First-principles data

| Compound | Case | Functional | Closest Ni-Mo approach [Å] | Ni solute Bader net charge [e] | Solute-induced expansion normal to the boundary (relative to the clean boundary) [Å] |
|---|---|---|---|---|---|
| Ni at the Σ17 (530)[001] symmetric tilt grain boundary in bcc Mo | substituting for Mo, 1.15 solute atoms per nm² | r2SCAN | 2.42 | -0.64 | -0.06 |